Calculated properties

Task: estimate the HSE06 hybrid DFT result for an O vacancy in the near-interface region of amorphous Al2O3 on (001)-oriented bixbyite In2O3 (0.0 Å into the bixbyite In2O3 from interface 1, at a site bonded to 1 Al + 2 In) (remark: one site in one model; shallow levels aren't counted).
Answer: stable charge with the Fermi level at the VBM of bixbyite In2O3 2 e and stable charge with the Fermi level at the CBM of bixbyite In2O3 0.00 e